Computed values

We ran r2SCAN meta-GGA on tungsten digermanide (WGe2) (Cmcm, #63) and found that its computed VBM–CBM gap is 0.00 eV.